DFT results

LDA run on CO2 (space group Pbcn) (remark: doubtful: it includes the strain energy of another functional's geometry) finished: formation energy from the elements = -1.40 eV atom⁻¹
r²SCAN run on Cr2C (space group I4/mcm) finished: formation energy from the elements = 0.22 eV atom⁻¹